First-principles data

CoSn2 [I4/mcm], gold substitutional on cobalt, 1 in every 8 substituted; r2SCAN; cell parameter a: 6.377 Å; c lattice constant: 5.495 Å; average distance from the impurity site to the 10 nearest atoms: 2.843 Å; volume change per atom: 3.377 %
Ga6PAs5 [Pm], tin substitutional on gallium (site 3 of 6), 1 in every 12 substituted; r2SCAN; cell parameter a: 6.992 Å; b: 4.038 Å; c lattice constant: 9.853 Å; average distance from the impurity site to the 4 nearest atoms: 2.603 Å; volume change per atom: 3.915 %
FeGa [R-3m], aluminum substitutional on gallium (site 3 of 3), 1 in every 13 substituted; PBEsol; cell parameter a: 12.24 Å; c lattice constant: 7.569 Å; average distance from the impurity site to the 13 nearest atoms: 2.715 Å; volume change per atom: -0.201 %
filled skutterudite YRu4P12, antimony substitutional on phosphorus, 1 in every 24 substituted; r2SCAN; cell parameter a: 8.111 Å; average distance from the impurity site to the 4 nearest atoms: 2.517 Å; volume change per atom: 2.210 %
α-CeC2; r2SCAN; cell parameter a: 3.768 Å; c lattice constant: 6.297 Å; ρ: 6.096 g cm⁻³; ⟨dNN⟩: 1.702 Å; minimum nearest-neighbour distance: 1.304 Å [measured: a = 3.88, c = 6.46 Å (CaC2 type), density 5.6 g/cm³ (X-ray)]
TaRuCoAl [F-43m]; PBEsol; cell parameter a: 6.024 Å
HgZnS2 [Pna21]; HSE06; cell parameter a: 6.912 Å; b: 8.020 Å; c lattice constant: 6.559 Å; ρ: 6.030 g cm⁻³; ⟨dNN⟩: 2.402 Å; minimum nearest-neighbour distance: 2.348 Å
PbAl2TiO6 [C2/c]; HSE06; cell parameter a: 8.715 Å; b: 11.09 Å; c lattice constant: 6.132 Å
Fe4GaGe3 [R3]; PBEsol; cell parameter a: 6.484 Å; c lattice constant: 8.065 Å
MgHg2Te3 [Imm2]; r2SCAN; cell parameter a: 4.638 Å; b: 13.87 Å; c lattice constant: 6.511 Å
D022 MoNi3 [I4/mmm]; r2SCAN; cell parameter a: 3.544 Å; c lattice constant: 7.359 Å
Be2H4BNO3F2 [R3]; HSE06+D3; cell parameter a: 4.431 Å; c lattice constant: 19.19 Å